MACE-MPA-0 (machine-learned potential) run on ScPt3Ga3 (R-3) finished: shear modulus (Hill average) = 45.17 GPa, Young's modulus (Hill average) = 120.7 GPa, elastic constant C11 = 185.2 GPa, elastic constant C12 = 86.99 GPa, elastic constant C13 = 93.69 GPa, elastic constant C33 = 184.3 GPa
PET-OMat-S (machine-learned potential) run on NiFe2Mn (R-3m, No. 166) finished: shear modulus (Hill average) = 87.98 GPa, Young's modulus (Hill average) = 194.9 GPa, elastic constant C11 = 230.2 GPa, elastic constant C12 = 28.48 GPa, elastic constant C13 = -13.40 GPa, elastic constant C33 = 281.9 GPa